Calculated properties

Within ωB97M-V/SMD//B3LYP-D4, aqueous Si-O bond rupture in the Si(NH$_{2}$)$_{2}$(OH)-OSiH$_{3}$ cluster model of Si oxynitride with H$_{3}$PO$_{4}$ as the etching species (3 added explicit waters, c(etchant) = 1 mol/L, along the associative path) (remark: this method missed its lab check) is found to have a relative Gibbs energy of intermediate 3 (adduct, 25 °C, separated reactants = 0) of -46.3 kJ/mol, a G(INT4, adduct) − G(separated reactants) at 25 °C of -3.1 kJ/mol, a Gibbs free energy at 25 °C of the fifth transition structure (breaking Si–O bond) referenced to the infinitely separated reactants of 16.0 kJ/mol and a G(product complex) − G(separated reactants) at 25 °C of 4.9 kJ/mol.